DFT results

Calculations on CsCl-type FeCo with PET-OMATPES, in a cluster expansion on structures that the potential relaxed and DFT didn't yield a disordering temperature by a learned potential's cluster expansion of 1990 K, a temperature of full disorder by a learned potential's cluster expansion of 2160 K, a share of antisites at 1000 K by a learned potential's cluster expansion of 1.0 % and an ordering energy by a learned potential's cluster expansion of 109 meV per atom.